Calculated properties

Formula	Case	Functional	Minimum Al-Cu internuclear distance [Å]	Closest Al-Al approach [Å]	Grain boundary expansion relative to the clean boundary, measured along the boundary normal [Å]
Al at the Σ11 (332)[1-10] STGB of Cu (fcc)	on Cu sites, solute coverage 3.34 atoms/nm²	r²SCAN	2.53	2.53	0.05